GGA-PBEsol run on ordered KTa0.5Nb0.5O3 in P4/mmm, no. 123 finished: calculated E_g = 1.50 eV [expt.: KTa0.5Nb0.5O3 (alloy): band gap = 3.6 eV]
GGA-PBEsol run on ordered Ba0.5Sr0.5RuO3 in Imm2, no. 44, pressure: 20 GPa finished: unit-cell parameter a = 5.403 Å, unit-cell edge length b = 7.638 Å, c lattice constant = 5.461 Å, mass per unit volume = 7.708 g/cm³, average nearest-neighbour interatomic distance = 2.039 Å, shortest O–neighbor distance in the first coordination shell = 1.919 Å
PBE+U run on Pb5HfV4O15 in Pmm2, no. 25 finished: largest local spin magnetic moment μ_spin = 1.030 μB
MACE-MPA-0+D3(BJ) (machine-learned potential) run on YSc2In2N5 in R-3m, no. 166 finished: E_form = -1.14 eV per atom
r²SCAN run on CaPd2P2 in I4/mmm, no. 139 finished: softest optical mode frequency at q = 0 (negative if unstable) = 68.17 cm-1
GGA-PBEsol run on Mg3F2Br4 in I4/mmm, +1.2% biaxial strain in the (001) plane finished: hole effective mass m_h* harmonically averaged over directions = 1.355 m_0, energy difference ΔE with respect to the unstrained lattice = 1.237 meV per atom, average of the two in-plane principal stresses (tension taken as positive) = 0.710 GPa
GGA-PBE run on MgBi2 in Cmcm, no. 63 finished: V/N = 28.9 Å3/atom
r²SCAN+SOC run on ordered Sn0.7Si0.3 in Imm2, no. 44, (001) biaxial strain, ε = -1% finished: electronic density of states near the Fermi level (within about 0.2 eV) = 0.472 states/eV per atom
PET-MAD-S 1.6 (machine-learned potential) run on Hg2ZnS2Se in Cm, no. 8 (remark: without LO-TO splitting) finished: highest Γ-point phonon frequency = 298 cm-1
GW (G0W0 from PBE) run on wurtzite ZnSe in P63mc finished: calculated E_g = 2.14 eV [expt.: band gap = 2.8 eV (wurtzite, 0 K, direct)]
GGA-PBE run on CsRbBr2 in P4/mmm, on the lattice of CsRbCl2 finished: electron band mass = 0.38 m_0
PBE+D3(BJ) run on BiSbTe3 in R3m, at 3 GPa finished: relative volume change = -5.806 %
r²SCAN run on ScIn2AlO6 in R3 finished: electron band mass = 0.33 m_0
PBE0 run on ordered Sc0.75Ga0.25N in R-3m, no. 166 finished: calculated lowest direct band-gap energy E_dir = 3.458 eV
optB86b-vdW run on Ac in Fm-3m finished: isotropic Poisson ratio (VRH) = 0.258, longitudinal wave speed c_L in a polycrystal = 2.292 km/s, transverse wave speed c_T in a polycrystalline solid = 1.308 km/s, Debye temperature derived from elastic moduli = 123.2 K
LDA run on tungstia (WO3) in P4/nmm, no. 129 finished: relative total energy (Pbca phase taken as zero) = 8.85 meV per atom